First-principles data

Within HSE06, Al4GeAs2Se in I-4, #82 is found to have a calculated min. direct gap of 1.75 eV.
Within HSE06, Sr2HfO4 in Pbam is found to have a calculated min. direct gap of 5.00 eV.